{"compound": "monoclinic Au3Rb2KCs3F3", "space_group": "Cm, monoclinic", "method": "r2SCAN", "remark": "without LO-TO splitting", "highest phonon wavenumber at q = 0 (without LO–TO splitting) [cm⁻¹]": 198}
{"compound": "InMnSn", "space_group": "P4/nmm", "method": "HSE06", "magnetization M [μ_B/atom]": 1.35}
{"compound": "Sc2AsO2", "space_group": "I4/mmm", "method": "PBEsol", "computed bandgap [eV]": 0.00}
{"compound": "cubic BiSr3O", "space_group": "Pm-3m, cubic", "method": "LDA", "K0 [GPa]": 50}
{"compound": "trigonal SnAs2O6F2", "space_group": "P-3m1, trigonal", "method": "PBEsol", "remark": "doubtful", "directional harmonic mean hole mass ⟨1/mh*⟩⁻¹ [m_0]": 1.930}
{"compound": "hexagonal RhAu", "space_group": "P-6m2, hexagonal", "method": "r2SCAN+rVV10", "DOS near EF (about ±0.2 eV) [states/eV per atom]": 1.141, "average Fermi velocity [10⁵ m/s]": 3.574, "degree of spin polarisation around EF [%]": -56.12, "largest local spin magnetic moment μ_spin [μ_B]": 1.016}
{"compound": "trigonal MoHfS3Te", "space_group": "P3m1, trigonal", "method": "vdW-DF2", "V/N [Å³ per atom]": 24.8}
{"compound": "monoclinic NiV5", "space_group": "P2/m, monoclinic", "system": "+1.5% biaxial strain in the (001) plane", "method": "MEAM (force field)", "V/N [Å³ per atom]": 13.4}
{"compound": "cubic AlTiSr2O6", "space_group": "Fm-3m, cubic", "method": "PBEsol", "isotropic Poisson ratio (VRH)": 0.248, "speed of sound (longitudinal, polycrystalline) [km/s]": 7.847, "polycrystalline transverse sound velocity [km/s]": 4.540, "Debye temperature (elastic) [K]": 668.2}
{"compound": "tetragonal In2CoSc3", "space_group": "P4/mmm, tetragonal", "system": "+2.4% biaxial strain in the (110) plane, other dimensions held", "method": "HSE06", "remark": "doubtful", "ΔE vs. the undeformed cell [meV/atom]": 12.77}
{"compound": "cubic InCuPtHf", "space_group": "F-43m, cubic", "method": "mBEEF", "V/N [Å³ per atom]": 16.6}
{"compound": "CdZn3Se2Te2", "space_group": "R3m", "method": "PET-OMat-S (machine-learned potential)", "heat of formation [eV/atom]": -0.53}
{"compound": "trigonal Zn3Hg3Cd2Se8", "space_group": "P3m1, trigonal", "method": "r2SCAN", "remark": "without LO-TO splitting", "highest phonon wavenumber at q = 0 (without LO–TO splitting) [cm⁻¹]": 231}
{"compound": "orthorhombic Al3PtRhRu", "space_group": "Amm2, orthorhombic", "system": "-3% biaxial strain in the (001) plane", "method": "HSE06", "V/N [Å³ per atom]": 12.9}
{"compound": "cubic InCuPdHf", "space_group": "F-43m, cubic", "method": "HSE06", "V/N [Å³ per atom]": 17.0}
{"compound": "rhombohedral Zn2Mg3S3Se2", "space_group": "R3m, rhombohedral", "system": "at 2 GPa", "method": "LAK", "computed bandgap [eV]": 3.21}